Calculated properties

Formula & Symmetry & System & Theory & Remark & Result \\
\hline
the reaction Ni(EtCp)2* → Ni(cyclo[C(CHCH3)CHCHCHCH])(EtCp)* + H* on Ni/Si-terminated NiSi(111) & - & - & RPBE//rev-vdW-DF2 & this method puts whole depositions too far uphill & reaction energy for separately adsorbed reactants and products -0.31 eV \\
pristine monoclinic ZrO$_2$($\bar{1}$11) & - & F atom (bonded to Zr of the surface) of reacted ClF3 (split into ClF (on O and Zr) and 2 × F (on Zr)), coverage 0.75 per nm² & r2SCAN on r2SCAN+rVV10 geometries & other products may be lower & initial-state Bader charge of F (no core hole) -0.72 e; F Bader charge (core-hole state, incl. hole charge) 0.02 e; gain in QTAIM electron population of the adsorbate due to the core hole (exaggerates the charge transfer) 0.30 \\
OH-terminated a-SiO$_2$ with 0.7 HF/nm² adsorbed (rearranged structure) & - & 1.45 nm² cell & r2SCAN+rVV10 & a rebuilt layer, which a real surface needn't reach; one patch of a glass that a learned potential made & vacuum level shift relative to the unmodified surface, referenced to the electrostatic potential deep in the slab 0.35 eV \\
O$_3$ on fluorinated anatase TiO$_2$(101) (5.2 terminal and 5.2 bridging F per nm²) & - & coverage 0.86 per nm², intact & HSE06-D3//r2SCAN+rVV10 & not checked against measurements & E$_{ad}$ (negative values indicate attraction to the surface) -0.17 eV \\
InGaZnO$_4$ & P2/m, monoclinic & H in an interstitial position (H$_{i}$), Ga and Zn ordered in rows, charge +1, atom: Zn with 5 O at 1.93 to 2.26 Å, 2.2 Å from the defect & DFT-r2SCAN & - & ground-state partial charge on zinc from Bader analysis 1.33 e; Δq$_{Bader}$(Zn) relative to the pristine bulk 0.00 e \\
CsCl-type RhAl & - & - & optB88-vdW//rev-vdW-DF2 & - & ΔH$_f$(298 K), harmonic approximation -1.072 eV per atom \\
2nd TS of Si-N scission in SiCN wet etching (etchant HF, water solvent, cluster model Si(NH$_2$)$_3$-NHSi(CH$_3$)$_3$) & - & 3 further explicit waters, etchant at 1 mol/L, associative path; at this point: H transfer & ωB97M-V/SMD//B3LYP-D4 & - & Si–N(leaving group) Wiberg bond index 0.59; central Si atomic charge (IAO) 1.77 e; partial charge on the leaving nitrogen from intrinsic atomic orbital analysis -1.02 e \\
gaseous GeMe3(SiCl3) & - & name: trimethyl(trichlorosilyl)germane & r2SCAN-D4//ωB97X-D3(BJ) & not checked against measurements & vertical ionization potential 9.24 eV; adiabatic ionization potential 8.52 eV; adiabatic electron affinity E$_{ea}$ 0.65 eV; vertical detachment energy (VDE) of the anion 2.65 eV \\
the aqueous cleavage of the Ta-O bond of TaO(OH)2-OTaO(OH)2 (a cluster model of Ta2O5) by F⁻ & - & 3 further explicit waters, etchant at 1 mol/L, a path on which the metal first binds the new group & LC-ωPBE-D3(BJ)/SMD//B3LYP-D4 & this method missed its lab check; the change with temperature is unreliable; the metal has fewer neighbors than in many solids, so may react far more easily than its film; the metal may hold too few waters; ωB97M-V's barriers on metals are below measured ones; forms with a further bridge, which can be much lower, were left out & log10 k (Eyring, per bond, k in s⁻¹, 80 °C, 1 M etchant) 4.5 \\
a free-standing (110) film of 8 cation layers cut from monoclinic (P21/c) HfO2 & - & with 3 × (O replaced by NH) on each face per 38 Å² cell & r2SCAN on r2SCAN+rVV10 geometries & not checked against measurements; sensitive to the arrangement of H & vacuum-level difference ΔE$_{vac}$ between the two sides (absolute value) 0.01 eV \\
TiN(100) (clean surface) & - & reaction [CHO2]* + MoO2Cl2 → Cl* + [CHO2]MoO2Cl* at a full inhibitor layer of HCOOH (bound by HCOOH → CHO2* + ½ H2; 5.6 per nm²), 1.78 nm² cell, gas at 10 Pa & transition-state theory on r2SCAN+rVV10 & not checked against measurements; from a constrained structure, not a true saddle; in the adsorbed product the ligand only bridges to the surface; the constraint may raise the top; the product can fall back, so it assumes a further step that takes 1 s; with estimated vibrations & log10 of the net rate per site in s⁻¹ at 250 °C, for this reaction in the absence of competing ones -12.4; log10 of the net rate per site in s⁻¹ at 400 °C, for this reaction in the absence of competing ones -12.8; log10 of the net rate per site in s⁻¹ at 550 °C, for this reaction in the absence of competing ones -13.0 \\
gas-phase dissociative electron attachment e⁻ + hfac → CF3C(O)CHCO + CF3⁻ & - & parent molecule: the neutral radical of the hexafluoroacetylacetonato ligand & B2GP-PLYP-D3(BJ)//ωB97X-D3(BJ) & not checked against measurements & thermodynamic threshold energy at 0 K -0.93 eV \\
gas-phase reaction AlMe2(CF3) → AlMe(CF3) + Me & - & - & a collision-limit estimate on r2SCAN-D4//PBE0-D3(BJ) & not checked against measurements & upper limit of log10 k∞ (k∞ in s⁻¹) at 200 °C -18.0; upper limit of log10 k∞ (k∞ in s⁻¹) at 300 °C -11.8; upper limit of log10 k∞ (k∞ in s⁻¹) at 400 °C -7.4 \\
Si$_{0.5}$Ge$_{0.5}$(100)(2×1) with one H per dimer atom & - & etch step (*Ge)(*Si)SiF2 + HF(g) → (*Si)SiF3 + *GeH (HF breaking the Si-Ge back bond; once the site has reacted with 1 HF), at a site where one Si atom starts bonded to F at 1.60, F at 1.60, Si at 2.35, Ge at 2.38 Å, 1.22 nm² cell & transition-state theory on ωB97M-V//r2SCAN+rVV10 with a CCSD(T) cluster correction & r2SCAN+rVV10 missed its lab check on barriers; one random arrangement of the alloy & log10 of the rate per empty site in s⁻¹ for gas-phase reactant at 1 Torr crossing the barrier at 25 °C -21.9; log10 of the rate per empty site in s⁻¹ for gas-phase reactant at 1 Torr crossing the barrier at 250 °C -11.2; log10 of the rate per empty site in s⁻¹ for gas-phase reactant at 1 Torr crossing the barrier at 600 °C -5.5; log10 of the unimolecular rate constant in s⁻¹ at 25 °C, adsorbed state to transition state -14.6 \\
P42/nmc-phase ZrO$_2$ with 12.5% Ge on the cation sublattice, dopants filling neighbouring cation planes one by one, the planes normal to the b axis of the polar phase & - & stress-free, Zr28Ge4O64 cell & r2SCAN+rVV10 & - & average Bader charge of Ge 2.50 e; average Bader charge of Zr 2.70 e; average Bader charge of O -1.34 e \\
gas-phase reaction Si(CH3)2(N(CH3)2)2 + cyclo[NHSiH2NHSiH2] → Si(CH3)2(N(CH3)2)(cyclo[NSiH2NHSiH2]) + HN(CH3)2 & - & second reactant: a molecular model of a silazane ring of two Si; surface modeled: silicon nitride & r2SCAN-D4//ωB97X-D3(BJ) & not checked against measurements; a structure keeps a stray imaginary mode & ΔH$_{rxn}$ at 298 K -28.2 kJ/mol \\
atomic oxygen overlayer on the ruthenium (10$\bar{1}$5) surface & - & 1.35 nm² cell & RPBE//rev-vdW-DF2 & the surface itself rearranges; lies above a mixture of thinner and denser layers in rev-vdW-DF2 & E$_f$ per adsorbate at 20.7 nm⁻² (average, referenced to O$_2$(g)) -1.30 eV \\
OSG (SiCOH) with a Si-CH$_2$-Si to Si-O-Si ratio of 1:3 (Si$_{32}$C$_{16}$O$_{48}$H$_{32}$ cell) & - & reaction Si-C + H2O → Si-OH + H-C of one molecule with one Si-C bond, at one 1.87 Å bond picked for a low product, with the attacked Si bonded to 2 O and 2 C, and the leaving C to 2 H and 2 Si at angles of 107°, 111° and 116° to the bond, at the transition state & r2SCAN+rVV10 & the glass is a bond-switching model & imaginary normal-mode frequency with the remainder of the glass matrix immobilized 954 1/cm; distance between the attacked Si and the leaving C 2.25 Å; Si–O_mol distance at the attacked Si 1.91 Å; distance between the O of the molecule and the transferred H 1.29 Å; distance between the leaving C and the transferred H 1.31 Å \\
hydroxylated α-Al$_2$O$_3$(0001) (15.3 bridging OH per nm²) with adsorbed PF$_5$ & - & coverage 0.73 per nm², reacted: split into POHF4 (with OH from the surface, unbound) and F (on Al), 1 P-F bond opened & RPBE-D3//r2SCAN+rVV10 & not checked against measurements; other products may be lower & adsorption energy with surface reaction, referenced to the gas-phase molecule (exothermic negative) -1.61 eV \\
bixbyite In$_2$O$_3$ & Ia$\bar{3}$, cubic & N substituting for O (N$_{O}$) & r2SCAN with HSE06 band edges & such peaks were too low in GaN; this method missed its lab check on levels & PL band maximum ħω_max for radiative capture of a VBM hole in charge state -1 1.28 eV \\
pseudomorphic Al on Au(111) & - & - & rev-vdW-DF2 & the same calculation in r2SCAN+rVV10 missed its lab check on wetting & energy change per atom on transferring metal from its unstrained bulk to monolayer 1 (negative when it wets) -0.30 eV; ΔE per atom for adding monolayer 2 from unstrained bulk metal -0.09 eV; ΔE per atom for adding monolayer 3 from unstrained bulk metal 0.04 eV; areal energy cost of depositing the first monolayer from the bulk metal (negative if favorable) -0.66 J m-2; binding energy per atom of the first monolayer relative to free atoms (positive = bound) 3.65 eV; energy of the substrate-capped first monolayer relative to the uncapped overlayer, per film atom -0.31 eV \\
isolated Au atom on suspended defect-free single-layer 2H-WSe$_2$, strained 6% biaxially in tension & - & - & HSE06+rVV10 on r2SCAN+rVV10 geometries & not checked against measurements & through-sheet diffusion barrier from where the atom lands 1.09 eV \\
gas-phase dissociation SnMe3(O2CH)⁻ (rearranged) → SnMe3 + O2CH⁻ & - & - & ωB97M-V//ωB97X-D3(BJ) & not checked against measurements & energy of dissociation at 0 K 0.88 eV \\
Al(111) at a terrace loading of 3.6 I/nm² & - & etch step *AlI + *I → AlI2(g) (the Al is an adatom, and takes I from the terrace), 1.10 nm² cell & rev-vdW-DF2//r2SCAN+rVV10 & not checked against measurements; another form of the site takes a further ligand with no barrier; the saddle may be that of another motion & reaction barrier 0.03 eV \\